DFT results

HSE06 predicts that Ru on Zr's site in monoclinic ZrO2 (space group P21/c) (charge +1, spin 3/2, about C1 symmetry, nucleus: Zr with 7 O at 2.05 to 2.33 Å, 3.37 Å from the atom with the most spin) (remark: hardly checked against measurements for such a metal; the isotropic part is numerically unsure by about 3 MHz; the isotropic part lacks core polarization) has a ⁹¹Zr Fermi contact term A_iso of -4.58 MHz.
HSE06-D3(BJ)//r2SCAN+rVV10 gives the reaction Zr(OiPr)2* + iPrOH(g) → Zr(OiPr)3* + H* (on O) at a top Zr atom (originally bonded to 6 O) on bare monoclinic ZrO2(-111) (1.33 nm² cell) (remark: not checked against measurements; a state may be metastable; crowded by its periodic images) a ligand-uptake reaction energy of -0.63 eV.
r2SCAN gives a H_i-Be_B pair in cubic boron monoarsenide (charge 0, Cs symmetry, local vibrational mode: the highest of 5, mainly a stretch of Be-H) an anharmonic fundamental frequency in the independent-mode approximation of 1809 cm-1, a ν_anh(0→2) of 3558 cm-1, an anharmonic fundamental wavenumber with deuterium substituted for hydrogen of 1340 cm-1, a frequency ratio r = ω_H/ω_D including anharmonicity of 1.351 and a relative anharmonic correction to the harmonic frequency of -3.2 %.
RPBE//r2SCAN+rVV10 gives the reaction ZnEt2 → ZnEt* + Et* (dissociative adsorption) on bare (10-10) surface of wurtzite ZnO (periodic surface cell, 1.34 nm²) (remark: not checked against measurements) a precursor-state adsorption energy before reaction (negative = bound) of -0.18 eV, an E_rxn (product vs. separated reactants) of -0.23 eV and a reaction energy ΔE, separated reactants → product, at the most favorable site found of -0.35 eV.
PBEsol ΔSCF on r2SCAN+rVV10 geometries gives a surface O atom (bonded to H and Si; donating an H bond to N; 1.2 Å below the adsorbate-free surface's top heavy atom) beside reacted NH3 (split into CH5N (with CH3 from the slab, with no bond to the surface) and H (on O)) on low-cristobalite SiO2(101) covered with OCH3 at an areal density of 4.9 nm⁻² (adsorbate coverage of 0.61 per nm²) (remark: its lab check passed, but had no case like this; other products may be lower) an E_B(O 1s) (adsorbate-free surface E_vac = 0, calibrated to one experimental line) of 536.04 eV and a XPS chemical shift of O 1s from the substrate component of -0.82 eV.
transition-state theory on RPBE with r2SCAN+rVV10's prefactor predicts that a sodium adatom on copper (110) (remark: the same calculation in r2SCAN+rVV10 missed its lab check on barriers; only a scale, as the barrier is under 3 kT) has a hop frequency per pathway in the easiest direction at 25 °C of 1.9e+11 s⁻¹, a hop frequency per pathway in the easiest direction at 100 °C of 2.9e+11 s⁻¹, a hop frequency per pathway in the easiest direction at 250 °C of 4.7e+11 s⁻¹ and a hop frequency per pathway in the easiest direction at 400 °C of 6.1e+11 s⁻¹.
ωB97M-V//ωB97X-D3(BJ) predicts that the reactant complex of the gas-phase oxidative addition Ru(acac)2(CO) + SiH2Cl2 → RuH(SiHCl2)(acac)2(CO) (singlet; acac: acetylacetonate) (remark: not checked against measurements) has an enthalpy relative to the separated reactants at 298 K of -56.5 kJ/mol.
r2SCAN gives Cl at a vacancy trap site in vanadium metal (V) (space group #229) (Cl adjacent to 10 V) (remark: run without spin, though r2SCAN would give the crystal moments) a q_Bader(Cl) of -1.04 e and a Bader atomic volume of chlorine of 16.4 Å3.
LAK on r2SCAN geometries gives an O atom (bonded to 2 In and 1 Zn; 3.01 Å from the defect) at an O vacancy (charge 0; the missing O was bonded to 3 In; nearest metals In at 1.9 Å, In at 1.9 Å, In at 2.5 Å, In at 3.0 Å and Ga at 3.4 Å) in amorphous In-Ga-Zn oxide (In:Ga:Zn = 3:2:1) (remark: such values missed their lab check; a learned potential made the glass) a ¹⁷O C_Q of 4.00 MHz.
r2SCAN+rVV10 gives the reaction Si-C + HCl → Si-Cl + H-C of one molecule with one Si-C bond in H-free amorphous silicon oxycarbide with 9 at.% C (Si42C10O64 model) (for one 1.88 Å bond picked to give a low-energy transition state, where C bonded to 4 Si (at 87°, 109° and 139° to the bond) is displaced from Si bonded to 2 O and 2 C) (remark: the glass is a bond-switching model; rough, as the saddle's unstable mode wasn't resolved) a ZPE(TS) − ZPE(free gas) − ZPE(empty glass) of 0.04 eV.
rev-vdW-DF2 predicts that dissociation of adsorbed N2H4 into 2 adsorbed NH2 on Ru(0001) at an O precoverage of 5.9 nm⁻² (cell cross-section 1.02 nm^2) (remark: this method missed its lab check on clean surfaces' barriers) has a forward activation barrier from the adsorbed reactant of 0.40 eV, an E_TS − E(separately adsorbed products) of 1.46 eV and a change in apparent activation energy relative to the clean surface, both measured from the gas phase of -0.03 eV.
r2SCAN+rVV10 predicts that a free-standing GeO2(101) thin film (rutile, P42/mnm, 6 cation layers) (1 × (one O → 2 F) per face, 2×1 cell, 46 Å²) (remark: the same calculation in HSE06 missed its lab check; the k-mesh can miss a band edge) has an ionization energy from the bulk VBM averaged over both surfaces of 9.28 eV.
r2SCAN gives an O atom (bonded to 1 In and 3 Zn; 3.36 Å from the defect) at an O vacancy (charge +2; the missing O was bonded to 1 Ga and 3 Zn; nearest metals Zn at 2.2 Å, Ga at 2.2 Å, Zn at 2.2 Å, Zn at 2.6 Å and Ga at 3.2 Å) in amorphous In-Ga-Zn-O (In:Ga:Zn = 2:1:3) (remark: not checked against measurements; a learned potential made the glass; includes a lasting rearrangement of the glass; without the cell's charged background, about 0.2 eV higher per unit of positive charge; with the core hole its sign may differ) an O 1s binding energy shift in the initial-state approximation, relative to the O mean in the pristine film of 0.03 eV and an initial-state contribution to the O 1s binding energy shift, referenced to the same atom with no defect present of -0.13 eV.
HSE06-D3(BJ)//r2SCAN+rVV10 predicts that the etch step (*N)SiF3 + HCl(g) → *NH + SiClF3(g) (HCl breaking the last Si-N back bond; once the site has reacted with 2 HF) on amorphous Si3N4 with 4.3 NH2 and 4.3 NH per nm² (at the Si that starts bonded to F at 1.57, F at 1.58, F at 1.59 and N at 1.68 Å, whose 1.68 Å bond breaks, 1.16 nm² cell) (remark: r2SCAN+rVV10 missed its lab check on barriers; a higher saddle may lie on the way; its edge-sharing tetrahedra may be unusually reactive; one patch of a glass that a learned potential made; one site of one small amorphous model; the reference surface relaxed to a lower form; the surface is metastable, as it has a lower form) has a barrier height relative to the separated reactants of 2.19 eV and an energy barrier for the back reaction from the adsorbed product complex of 2.25 eV.
r2SCAN with HSE06 band edges predicts that an erbium atom occupying a carbon lattice site in silicon carbodiimide nitride (space group Aea2, #41) (remark: the host's gap may be too narrow; the carriers may be the host's own; this method missed its lab check; 4f levels left out) has a transition level ε(0/−) measured from the VBM of 2.83 eV and a transition level ε(0/−) measured down from the CBM of 2.94 eV.
transition-state theory on r2SCAN+rVV10 predicts that the reaction Ge-Se + NH3 → Ge-NH2 + H-Se of one molecule with one Ge-Se bond in vitreous GeSe (cleavage of one 2.43 Å bond selected for a low-lying TS, attacked Ge coordinated to 2 Se and 2 Ge, departing Se to 2 Ge, bond angle 94° at that Se) (remark: not checked against measurements; a learned potential made the glass; may be several orders of magnitude too high; the highest of 2 saddles; no tunnelling or back reaction) has a lg k at 25 °C (rate constant k in s⁻¹, reactant molecule already beside the bond) of -8.9 and a log10 of the reaction rate per bond in s⁻¹ at 25 °C, in equilibrium with the gas at 1 bar of -11.5.
DD-PBE0 on HSE06 geometries predicts that a Mn_Ga-Cd_Ga pair in α-gallium mononitride (charge 0, spin 3/2, about Cs symmetry, nucleus: Ga with 4 N at 1.93 to 2.00 Å, 3.17 Å from the atom with the most spin) has an e²qQ/h for ⁶⁹Ga of 17.0 MHz and a ∫(ρ↑ − ρ↓) dV over the atom's Voronoi cell of 0.005 electrons.
r2SCAN+rVV10 gives the Ruddlesden-Popper phase Ca5Zr4O13 (stress-free, space group Cmc21) (remark: not checked against measurements) a relative contribution of O orbitals to the VB edge of 0.94, a normalized projection of the CBM onto Zr atoms of 0.84, a normalized projection of the CBM onto Ca atoms of 0.08 and a normalized projection of the CBM onto O atoms of 0.08.
LC-ωPBE-D3(BJ)/SMD//B3LYP-D4 predicts that the aqueous cleavage of the Si-O bond of Si(CH=CH2)(OH)2-OSiH3 (a cluster model of a low-k film or a silane's monolayer) by water (helped by H3PO4) (associative attack at 1 molar etchant, with 3 more water molecules included explicitly) (remark: this method missed its lab check) has a ΔG of the product complex vs. separated reactants (25 °C) of 34.2 kJ/mol.
r2SCAN+rVV10//rev-vdW-DF2 gives the reaction AlH3(N(CH3)3)* → AlH3* + N(CH3)3* on Al/Co-terminated CoAl(110) precovered with 14.3 Al per nm² (cell cross-section 0.91 nm^2) (remark: the same calculation in rev-vdW-DF2 missed its lab check on clean surfaces' barriers; the clean surface was searched harder than the layer; the slab's lower magnetic state isn't used) a change in apparent activation energy relative to the clean surface, both measured from the gas phase of 2.05 eV.
r2SCAN+rVV10 predicts that CH3/Si(111):H, with each top-layer Si bonded to a single H (intact molecule, surface coverage 0.87 nm^-2) (remark: not checked against measurements; at best metastable, as a reacted form is lower in r2SCAN+rVV10; a bond of the surface opens) has an E_slab+ads − E_slab − E_ads,free of -0.48 eV.
PBEsol + non-self-consistent spin-orbit coupling on rescaled r2SCAN geometries predicts that an unsupported (100) film with a thickness of 0.85 nm, made of dimolybdenum nitride (Mo2N) (space group #141) (4-atomic-layer-thick film) has a density of states at the Fermi level of 0.550 states/(eV atom).
r2SCAN+rVV10 with HSE06 band edges gives Mn on As's site in alpha-As2Te3 (space group C2/m) (on the 4i site with 6 Te neighbours at a mean 2.88 Å, with the pure elements as reservoirs) (remark: not checked against measurements) a formation energy with the Fermi level at midgap of -1.03 eV and a favored charge state for the Fermi level at the gap center of 0.00 e.
LAK on r2SCAN geometries gives a Ga atom (bonded to 5 O; to 4 O without the defect; 3.81 Å from the defect) at an O vacancy with one H 2.9 Å away (charge -1; as H on metal; the missing O was bonded to 4 Ga; the metals nearest to the vacant site are Ga at 1.4 Å, Ga at 1.5 Å, Ga at 2.4 Å, Ga at 3.5 Å and Ga at 3.8 Å) in amorphous In-Ga oxide (In:Ga = 1:5) (remark: such values missed their lab check; a learned potential made the glass; metals trap two of the electrons, and in HSE06 such forms are almost never as stable as charge +1) a C_Q(⁷¹Ga) of 18.5 MHz.
harmonic transition-state theory on RPBE//rev-vdW-DF2 gives the reaction Ir(CH2CHCHCH2)(Cp)* → Ir(cyclo[CCHCHCHCH])(CH2CHCHCH2)* + H* on Ir(111) precovered with 7.4 O per nm² (cell cross-section 1.61 nm^2) (remark: any barrier to entering the layer is left out; may be too fast, as any rise to the separated fragments isn't counted) a log10 of the reactive uptake coefficient at 300 °C, excluding site blocking by the layer of -12.6.
r2SCAN+rVV10 + SOC predicts that an adatom of Ni on free-standing monolayer 1T-SnSe2 (remark: at one charge the adatom has sunk in, nearly as a split interstitial; such values missed their lab check) has a transition level ε(2+/+) measured from the VBM of -0.59 eV, a transition level ε(2+/+) measured down from the CBM of 1.67 eV and a (+2/+1) charge transition level relative to the vacuum level of -6.89 eV.
r2SCAN+rVV10 with HSE06 band edges gives interstitial P in stibnite Sb2S3 (space group Pnma) (remark: a lower state may be missing; an unsure finite-size correction) a transition level ε(5+/3+) measured from the VBM of 0.61 eV and a transition level ε(5+/3+) measured down from the CBM of 1.22 eV.
harmonic transition-state theory on r2SCAN+rVV10//rev-vdW-DF2 predicts that SiH2I2(ads) → SiH2I(ads) + I(ads) on iPr-amd-precovered (1.3 nm⁻²) Co/Si-terminated CoSi(100) (1.56 nm² cell, iPr-amd: N,N'-diisopropylacetamidinate) (remark: the same calculation in rev-vdW-DF2 missed its lab check on clean surfaces' barriers; the slab's lower magnetic state isn't used) has a lg(k_fwd/s⁻¹) at 200 °C of 5.3, a lg(k_fwd/s⁻¹) at 300 °C of 6.7, a lg(k_fwd/s⁻¹) at 400 °C of 7.6, a common logarithm of the rate constant of the back reaction in s⁻¹ per site, at 300 °C and unit coverages of -3.8 and a log10 of the reactive uptake coefficient at 300 °C, excluding site blocking by the layer of 0.0.
r2SCAN predicts that missing O atom near the interface of a SiO2 film on Si(001) (z = 3.1 Å into a-SiO2 (z = 0 at interface 2), bonding neighbors: 2 Si) (remark: one site in one model; one charge is only metastable; its rebonding leaves an atom further out short of a bond; the defect moves or rebonds away from this site; not converged with the cell's size; the same calculation in HSE06 missed its lab check) has a trap energy E_T − E_V for the +2/0 transition, referenced to the Si valence band of -1.00 eV.
r2SCAN+rVV10//PBE0-D3(BJ) gives the gas-phase reaction Zn(C2H5)2 → Zn(C2H5) + C2H5 (remark: not checked against measurements) an enthalpy of reaction at 298 K of 252.2 kJ/mol.
ωB97M-V//ωB97X-D3(BJ) gives the gas-phase dissociation La(OAc)3⁺ (rearranged) → La(OAc)2⁺ + OAc (remark: not checked against measurements) a dissociation energy D_0 of 1.51 eV.
DD-PBE0 on HSE06 geometries gives a N_i-Ga_Al pair in wurtzite aluminium nitride (charge +1, spin 1, about Cs symmetry, nucleus: Al with 4 N at 1.85 to 1.90 Å, 1.9 Å from the atom with the most spin) a quadrupole coupling constant C_Q(²⁷Al) of 14.4 MHz and a ∫(ρ↑ − ρ↓) dV over the atom's Voronoi cell of 0.035 electrons.